Ag2GeS2Se(110) surface in Cc by DFT (r2SCAN) → surface energy 0.27 J/m2
AlLa2Ni4Si3 in P-4m2 by DFT (r2SCAN) → density 6.33 g/cm³, energy above competing phases 15 meV/atom, cohesive energy 5.14 eV/atom, states at Fermi level 0.68 per eV per atom
ordered Sn0.75Ge0.25O2 in Immm by hybrid DFT (HSE06) → theoretical band gap 2.84 eV
tin dioxide in P4_2/mnm, temperature: 300 by Boltzmann equation in PET-MAD, on a structure that the potential relaxed and DFT didn't → mean lattice thermal conductivity at 300 K by the Boltzmann equation in a learned potential 44.70 W/(m K), lattice thermal conductivity in its best direction at 300 K by the Boltzmann equation in a learned potential 59.07 W/(m K), lattice thermal conductivity in its worst direction at 300 K by the Boltzmann equation in a learned potential 37.51 W/(m K), ratio of the best direction's lattice thermal conductivity to the worst's at 300 K by the Boltzmann equation in a learned potential 1.57, mean lattice thermal conductivity with one isotope of each element at 300 K by the Boltzmann equation in a learned potential 47.35 W/(m K), mean width of the phonons, as a share of their frequency, at 300 K by the Boltzmann equation in a learned potential 0.70 %; vs observed: thermal conductivity 30.3 W/(m K) (ceramic, 311 K, 98% SnO2, bulk density 6.62 g/cm3)
Li2MgCdP2 in P-4m2 by hybrid DFT (HSE06) → theoretical band gap 2.06 eV
Ca2O4Ti(001) surface in Pbam by DFT (r2SCAN) → surface energy 1.05 J/m2
rosiaite-type strontium metaantimonate by DFT (r2SCAN) → lattice thermal conductivity in its best direction at 300 K by the Boltzmann equation in r2SCAN 12.99 W/(m K)
Co5Ga2Mn in I4/mmm by DFT (r2SCAN) → largest atomic moment 3.26 μB, magnetisation 1.31 T, size of the spin polarisation at Fermi level 41 %, lead of parallel spins over the best other order 5 meV per magnetic atom
Ga2SiS in I-42d, (110) surface by r2SCAN+rVV10 → ionization energy 5.34 eV
ordered Zr0.25Ti0.75C in Cmmm by DFT (r2SCAN) → spin polarisation of the current, negative for the minority spin 0.00 %, lowest plasma frequency of any direction 3.44 eV, highest plasma frequency of any direction 3.62 eV, resistivity times mean free path 26.5 10⁻¹⁶ Ω m², resistivity times mean free path, along the best axis 23.9 10⁻¹⁶ Ω m², resistivity times mean free path, along the worst axis 28.9 10⁻¹⁶ Ω m²
FeLi4O6Sb in C2 by r2SCAN+U, with PBEsol+U's ε∞ → highest vibration at Γ, with the longitudinal shift 691 cm⁻¹
chalcopyrite zinc silicon phosphide in I-42d by Boltzmann equation in r2SCAN+rVV10 → share of the lattice thermal conductivity that is tunnelling between modes at 300 K by the Boltzmann equation in r2SCAN 0.55 %, ratio of the best direction's lattice thermal conductivity to the worst's at 300 K by the Boltzmann equation in r2SCAN 1.00, lattice thermal conductivity in its worst direction at 300 K by the Boltzmann equation in r2SCAN 28.71 W/(m K), mean width of the phonons, as a share of their frequency, at 300 K by the Boltzmann equation in r2SCAN 0.63 %, mean lattice thermal conductivity at 300 K by the Boltzmann equation in r2SCAN 28.79 W/(m K), mean lattice thermal conductivity in r2SCAN with dispersion forces at 300 K in grains of 20 nm 3.61 W/(m K)
CuMn2S4 in Fd-3m by DFT (r2SCAN) → density 4.14 g/cm³, energy above competing phases -42 meV/atom, cohesive energy 3.96 eV/atom, states at Fermi level 0.37 per eV per atom
FeMnO6Y2 in P2_1/c by HSE06, on the structure from r2SCAN+U, of the electrons alone, at long wavelengths → birefringence 0.069, refractive index 2.237
ordered Mg1.5Zn0.5Au in P-3m1 by DFT (r2SCAN) → net moment 0.00 μB/atom
GaMnNi3 in I4/m by DFT (r2SCAN) → net moment 0.92 μB/atom